Simulation summary

Task: estimate the HSE06 + SOC result for mobile electrons in Sr4SeS3 (P4/mmm).
Answer: Seebeck coefficient at 900 K (doping 1e+18 per cm³) -633 μV/K, Seebeck coefficient at 900 K (doping 1e+19 per cm³) -435 μV/K, Seebeck coefficient at 900 K (doping 1e+20 per cm³) -242 μV/K and Seebeck coefficient at 900 K (doping 1e+21 per cm³) -81 μV/K

Task: estimate the HSE06 + SOC result for mobile electrons in CaP2N4 (Cc).
Answer: Seebeck coefficient at 900 K (doping 1e+18 per cm³) -750 μV/K, Seebeck coefficient at 900 K (doping 1e+19 per cm³) -552 μV/K, Seebeck coefficient at 900 K (doping 1e+20 per cm³) -358 μV/K and Seebeck coefficient at 900 K (doping 1e+21 per cm³) -180 μV/K

Q: What does HSE06 + SOC give for electrons in SrCaS6 (C2)?
A: The Seebeck coefficient at 900 K (doping 1e+18 per cm³) is -722 μV/K, the Seebeck coefficient at 900 K (doping 1e+19 per cm³) is -525 μV/K, the Seebeck coefficient at 900 K (doping 1e+20 per cm³) is -332 μV/K and the Seebeck coefficient at 900 K (doping 1e+21 per cm³) is -166 μV/K.

Task: estimate the HSE06 + SOC result for mobile electrons in HfZrO4 (I4_1/a).
Answer: Seebeck coefficient at 900 K (doping 1e+18 per cm³) -720 μV/K, Seebeck coefficient at 900 K (doping 1e+19 per cm³) -522 μV/K, Seebeck coefficient at 900 K (doping 1e+20 per cm³) -332 μV/K and Seebeck coefficient at 900 K (doping 1e+21 per cm³) -178 μV/K

Task: estimate the r2SCAN + SOC result for mobile electrons in Hg4ZnTe5 (R3m) (remark: The undoped crystal's own electrons and holes change the coefficient by 10 μV/K or more up to 10¹⁸ per cm³ at 300 K, up to 10¹⁹ at 600 K and up to 10¹⁹ at 900 K, and the second set's often at heavier doping and lower temperature too. Those values hang on the overlap, and on giving electrons and holes the same relaxation time. r2SCAN can close a real gap).
Answer: Seebeck coefficient at 900 K (doping 1e+18 per cm³) -65 μV/K, Seebeck coefficient at 900 K (doping 1e+19 per cm³) -88 μV/K and Seebeck coefficient at 900 K (doping 1e+20 per cm³) -65 μV/K

Task: estimate the HSE06 + SOC result for hole carriers in CsSb2S4 (P-1).
Answer: Seebeck coefficient at 900 K (doping 1e+18 per cm³) 696 μV/K, Seebeck coefficient at 900 K (doping 1e+19 per cm³) 498 μV/K, Seebeck coefficient at 900 K (doping 1e+20 per cm³) 302 μV/K and Seebeck coefficient at 900 K (doping 1e+21 per cm³) 116 μV/K

Task: estimate the r2SCAN + SOC result for holes in Mg2CdZnSe4 (I-42m).
Answer: Seebeck coefficient at 900 K (doping 1e+18 per cm³) 722 μV/K, Seebeck coefficient at 900 K (doping 1e+19 per cm³) 524 μV/K, Seebeck coefficient at 900 K (doping 1e+20 per cm³) 329 μV/K and Seebeck coefficient at 900 K (doping 1e+21 per cm³) 156 μV/K

Q: What does r2SCAN + SOC give for hole carriers in BaAgSb (P6_3/mmc) (remark: The undoped crystal's own electrons and holes change the coefficient by 10 μV/K or more up to 10¹⁸ per cm³ at 300 K, up to 10¹⁹ at 600 K and up to 10¹⁹ at 900 K, and the second set's often at heavier doping and lower temperature too. Those values hang on the gap, and on giving electrons and holes the same relaxation time. r2SCAN usually makes a gap too narrow. HSE06 gives these bands a gap of 0.33 eV)?
A: The Seebeck coefficient at 900 K (doping 1e+18 per cm³) is 21 μV/K, the Seebeck coefficient at 900 K (doping 1e+19 per cm³) is 69 μV/K and the Seebeck coefficient at 900 K (doping 1e+20 per cm³) is 115 μV/K.

Task: estimate the HSE06 + SOC result for electrons in Li2PdF6 (P42/mnm).
Answer: Seebeck coefficient at 900 K (doping 1e+18 per cm³) -855 μV/K, Seebeck coefficient at 900 K (doping 1e+19 per cm³) -656 μV/K, Seebeck coefficient at 900 K (doping 1e+20 per cm³) -458 μV/K and Seebeck coefficient at 900 K (doping 1e+21 per cm³) -258 μV/K

Q: What does HSE06 + SOC give for holes in TeS2 (C2)?
A: The Seebeck coefficient at 900 K (doping 1e+18 per cm³) is 680 μV/K, the Seebeck coefficient at 900 K (doping 1e+19 per cm³) is 482 μV/K, the Seebeck coefficient at 900 K (doping 1e+20 per cm³) is 287 μV/K and the Seebeck coefficient at 900 K (doping 1e+21 per cm³) is 118 μV/K.

Task: estimate the HSE06 + SOC result for mobile electrons in LiLa4CuO8 (Cmmm).
Answer: Seebeck coefficient at 900 K (doping 1e+18 per cm³) -758 μV/K, Seebeck coefficient at 900 K (doping 1e+19 per cm³) -560 μV/K, Seebeck coefficient at 900 K (doping 1e+20 per cm³) -361 μV/K and Seebeck coefficient at 900 K (doping 1e+21 per cm³) -162 μV/K

Task: estimate the r2SCAN + SOC result for mobile electrons in Ga(SO4)F (C2/c).
Answer: Seebeck coefficient at 900 K (doping 1e+18 per cm³) -551 μV/K, Seebeck coefficient at 900 K (doping 1e+19 per cm³) -354 μV/K and Seebeck coefficient at 900 K (doping 1e+20 per cm³) -170 μV/K

Task: estimate the HSE06 + SOC result for mobile electrons in Ca3ZnGe5O14 (P321).
Answer: Seebeck coefficient at 900 K (doping 1e+18 per cm³) -516 μV/K, Seebeck coefficient at 900 K (doping 1e+19 per cm³) -320 μV/K and Seebeck coefficient at 900 K (doping 1e+20 per cm³) -142 μV/K

Task: estimate the HSE06 + SOC result for mobile electrons in Cu(NH3)2Br (C2/c).
Answer: Seebeck coefficient at 900 K (doping 1e+18 per cm³) -547 μV/K, Seebeck coefficient at 900 K (doping 1e+19 per cm³) -350 μV/K and Seebeck coefficient at 900 K (doping 1e+20 per cm³) -166 μV/K

Task: estimate the r2SCAN + SOC result for hole carriers in K2AgP (Cmcm) (remark: The undoped crystal's own electrons and holes change the coefficient by 10 μV/K or more up to 10¹⁸ per cm³ at 900 K, and the second set's often at heavier doping and lower temperature too. Those values hang on the gap, and on giving electrons and holes the same relaxation time. r2SCAN usually makes a gap too narrow. HSE06 gives these bands a gap of 1.83 eV).
Answer: Seebeck coefficient at 900 K (doping 1e+18 per cm³) 813 μV/K, Seebeck coefficient at 900 K (doping 1e+19 per cm³) 625 μV/K, Seebeck coefficient at 900 K (doping 1e+20 per cm³) 427 μV/K and Seebeck coefficient at 900 K (doping 1e+21 per cm³) 232 μV/K

Task: estimate the HSE06 + SOC result for mobile electrons in Zr2Pd2InBi (I-42d).
Answer: Seebeck coefficient at 900 K (doping 1e+18 per cm³) -172 μV/K, Seebeck coefficient at 900 K (doping 1e+19 per cm³) -316 μV/K, Seebeck coefficient at 900 K (doping 1e+20 per cm³) -278 μV/K and Seebeck coefficient at 900 K (doping 1e+21 per cm³) -110 μV/K

Task: estimate the HSE06 + SOC result for hole carriers in langasite-type Ba3Ga2Ge4O14 (remark: The holes are so heavy that they may hop rather than move in bands, which the calculation assumes).
Answer: Seebeck coefficient at 900 K (doping 1e+18 per cm³) 831 μV/K, Seebeck coefficient at 900 K (doping 1e+19 per cm³) 632 μV/K, Seebeck coefficient at 900 K (doping 1e+20 per cm³) 434 μV/K and Seebeck coefficient at 900 K (doping 1e+21 per cm³) 234 μV/K

Task: estimate the HSE06 + SOC result for hole carriers in AgInSeS (I2_12_12_1).
Answer: Seebeck coefficient at 900 K (doping 1e+18 per cm³) 704 μV/K, Seebeck coefficient at 900 K (doping 1e+19 per cm³) 509 μV/K, Seebeck coefficient at 900 K (doping 1e+20 per cm³) 317 μV/K and Seebeck coefficient at 900 K (doping 1e+21 per cm³) 154 μV/K

Q: What does HSE06 + SOC give for holes in InSbO4 (P21/c)?
A: The Seebeck coefficient at 900 K (doping 1e+18 per cm³) is 760 μV/K, the Seebeck coefficient at 900 K (doping 1e+19 per cm³) is 562 μV/K, the Seebeck coefficient at 900 K (doping 1e+20 per cm³) is 366 μV/K and the Seebeck coefficient at 900 K (doping 1e+21 per cm³) is 190 μV/K.

Q: What does HSE06 + SOC give for electrons in BaGe2O5 (Cmce)?
A: The Seebeck coefficient at 900 K (doping 1e+18 per cm³) is -496 μV/K, the Seebeck coefficient at 900 K (doping 1e+19 per cm³) is -301 μV/K and the Seebeck coefficient at 900 K (doping 1e+20 per cm³) is -125 μV/K.

Task: estimate the r2SCAN + SOC result for mobile electrons in CaZnSi3O8 (P-1).
Answer: Seebeck coefficient at 900 K (doping 1e+18 per cm³) -546 μV/K, Seebeck coefficient at 900 K (doping 1e+19 per cm³) -350 μV/K and Seebeck coefficient at 900 K (doping 1e+20 per cm³) -166 μV/K

Q: What does HSE06 + SOC give for mobile electrons in Sr2LaTaO6 (P2_1/c)?
A: The Seebeck coefficient at 900 K (doping 1e+18 per cm³) is -700 μV/K, the Seebeck coefficient at 900 K (doping 1e+19 per cm³) is -502 μV/K, the Seebeck coefficient at 900 K (doping 1e+20 per cm³) is -314 μV/K and the Seebeck coefficient at 900 K (doping 1e+21 per cm³) is -161 μV/K.

Q: What does r2SCAN + SOC give for mobile electrons in beta-TeO3?
A: The Seebeck coefficient at 900 K (doping 1e+18 per cm³) is -564 μV/K, the Seebeck coefficient at 900 K (doping 1e+19 per cm³) is -367 μV/K, the Seebeck coefficient at 900 K (doping 1e+20 per cm³) is -183 μV/K and the Seebeck coefficient at 900 K (doping 1e+21 per cm³) is -64 μV/K.

Task: estimate the r2SCAN + SOC result for hole carriers in Nd2BiN (P4/nmm) (remark: The undoped crystal's own electrons and holes change the coefficient by 10 μV/K or more up to 10²⁰ per cm³ at 300 K, up to 10²¹ at 600 K and up to 10²¹ at 900 K, and the second set's often at heavier doping and lower temperature too. Those values, of which some even have their sign reversed, hang on the overlap, and on giving electrons and holes the same relaxation time. r2SCAN can close a real gap. In the DFT code and without spin-orbit coupling, HSE06 gives these bands no gap).
Answer: Seebeck coefficient at 900 K (doping 1e+18 per cm³) -5 μV/K, Seebeck coefficient at 900 K (doping 1e+19 per cm³) -3 μV/K, Seebeck coefficient at 900 K (doping 1e+20 per cm³) 7 μV/K and Seebeck coefficient at 900 K (doping 1e+21 per cm³) 66 μV/K